Calculated properties

At the DFT (r2SCAN) level, an O atom (bonded to 2 In and 1 Zn; 3.57 Å from the defect) at interstitial H (charge -1; as a hydroxyl; nearest metals Ga at 2.5 Å, Zn at 2.6 Å, Ga at 2.6 Å, In at 2.8 Å and Ga at 3.0 Å) in a-InGaZnO4 cooled at a rate of 270 × 10¹² K/s (remark: not checked against measurements; a learned potential made the glass; metals trap two of the electrons, and in HSE06 such forms are almost never as stable as charge +1; includes a lasting rearrangement of the glass; without the cell's charged background, about 0.2 eV higher per unit of positive charge; with the core hole its sign may differ) shows an O 1s binding energy shift in the initial-state approximation, relative to the O mean in the pristine film of -0.56 eV and a defect-induced initial-state shift in the O 1s binding energy of the same atom of -0.21 eV.